First-principles data

the gas-phase dissociative electron attachment e⁻ + SiF2(NH2) → SiF(NH2)⁻ + F by r2SCAN-D4//ωB97X-D3(BJ) (remark: not checked against measurements) -> thermochemical threshold energy at 0 K 4.93 eV
gas-phase dissociative ionization e⁻ + SeCl(OEt) → SeCl + OEt⁺ (rearranged) + 2 e⁻ by ωB97M-V//ωB97X-D3(BJ) (remark: not checked against measurements) -> thermochemical threshold energy at 0 K 8.53 eV
the gas-phase dissociative ionization e⁻ + SiH2(SMe2) → SiH2 + Me2S⁺ + 2 e⁻ by PBE0-D3(BJ)//ωB97X-D3(BJ) (remark: not checked against measurements) -> thermochemical threshold energy at 0 K 9.75 eV
gas-phase dissociative electron attachment e⁻ + EtCOOH → CH3CHC(O)OH⁻ + H, parent molecule: propionic acid by PBE0-D3(BJ)//ωB97X-D3(BJ) (remark: not checked against measurements) -> thermochemical threshold energy at 0 K 2.39 eV
Cl-loss channel forming MoBr3⁻ in DEA to gaseous MoClBr3 by CCSD(T)//ωB97X-D3(BJ) (remark: not checked against measurements; a large triples correction) -> thermochemical threshold energy at 0 K 0.67 eV
the gas-phase dissociative ionization e⁻ + EtCHO → CH3CHCHO + H⁺ + 2 e⁻, parent molecule: propanal by B2GP-PLYP-D3(BJ)//ωB97X-D3(BJ) (remark: this method's mean absolute error is over its lab check's limit) -> thermochemical threshold energy at 0 K 17.34 eV
dissociative electron attachment to gas-phase WOBr4 yielding Br⁻ and WOBr3 by B2GP-PLYP-D3(BJ)//ωB97X-D3(BJ) (remark: not checked against measurements) -> thermochemical threshold energy at 0 K -0.91 eV
dissociative ionization of gas-phase TaO2F by electron impact to give TaOF⁺ + O + 2e⁻ by r2SCAN-D4//ωB97X-D3(BJ) (remark: not checked against measurements) -> thermochemical threshold energy at 0 K 15.02 eV
gas-phase dissociative ionization e⁻ + W(CO)4(SMe2) → W(CO)4 + Me2S⁺ + 2 e⁻ by PBE0-D3(BJ)//ωB97X-D3(BJ) (remark: not checked against measurements) -> thermochemical threshold energy at 0 K 10.21 eV
the gas-phase ion-pair formation e⁻ + CFBrI2 → CFI2⁺ + Br⁻ + e⁻ by PBE0-D3(BJ)//ωB97X-D3(BJ) (remark: not checked against measurements) -> thermochemical threshold energy at 0 K 6.82 eV
the gas-phase dissociative electron attachment e⁻ + Sr(allyl) → Sr + allyl⁻ by r2SCAN-D4//ωB97X-D3(BJ) (remark: not checked against measurements) -> thermochemical threshold energy at 0 K 1.44 eV
gas-phase dissociative electron attachment e⁻ + BCl(OtBu) → BCl + OtBu⁻ by CCSD(T)//ωB97X-D3(BJ) (remark: not checked against measurements) -> thermochemical threshold energy at 0 K 2.24 eV
gas-phase dissociative electron attachment e⁻ + GeCl2(OtBu) → GeCl(OtBu)⁻ + Cl by PBE0-D3(BJ)//ωB97X-D3(BJ) (remark: not checked against measurements) -> thermochemical threshold energy at 0 K 1.14 eV
gas-phase dissociative ionization e⁻ + Sb(OEt) → Sb⁺ + OEt + 2 e⁻ by PBE0-D3(BJ)//ωB97X-D3(BJ) (remark: not checked against measurements; an atom's spin-orbit lowering may be too small; a structure keeps a stray imaginary mode) -> thermochemical threshold energy at 0 K 11.11 eV
gas-phase ion-pair formation e⁻ + AlMe3(PMe3) → AlMe3⁻ + PMe3⁺ + e⁻ by r2SCAN-D4//ωB97X-D3(BJ) (remark: not checked against measurements) -> thermochemical threshold energy at 0 K 8.42 eV
gas-phase dissociative electron attachment e⁻ + Mo(OEt) → Mo⁻ + OEt by B2GP-PLYP-D3(BJ)//ωB97X-D3(BJ) (remark: not checked against measurements; a structure keeps a stray imaginary mode) -> thermochemical threshold energy at 0 K 2.58 eV